elementary step CH<sub>3</sub>OH* → CH<sub>2</sub>OH* + H* on EtCp-covered Ru(10-15) (1.8 EtCp nm⁻²), 1.69 nm² cell by r2SCAN+rVV10//rev-vdW-DF2 (remark: the same calculation in rev-vdW-DF2 missed its lab check on clean surfaces' barriers; the clean surface's cell may differ in width) → energy of the transition state less that on the clean surface, both relative to the gas 0.49 eV